* defect chalcopyrite CdAl2S4 (I-4): PBEsol static dielectric constant 8.2
* hexagonal Si2W (P6_222, no. 180), (0001) face, 11.0 Å thick film: r2SCAN γ_surf 2.03 J m⁻²
* HfSTe, sheet: RPBE (remark: doubtful) mean density of states in a window of roughly ±0.4 eV centred on EF 0.183 states/eV per atom
* trigonal S3SeTiZr (P3m1, no. 156), Hf-for-Zr substitution (Hf_Zr), substitution level 1/4: r2SCAN+D3(BJ) lattice constant a 3.575 Å, cell length c 11.71 Å, mean distance between the dopant and its 6 nearest neighbours 2.521 Å, atomic volume change ΔΩ/Ω0 -0.271 %